According to r2SCAN0, scandium silicide (Sc5Si3) (space group #193) has a cell length a of 7.867 angstrom and a c lattice constant of 5.821 angstrom. Experiment gives it a = 7.861, c = 5.812 Å (Mn5Si3 type).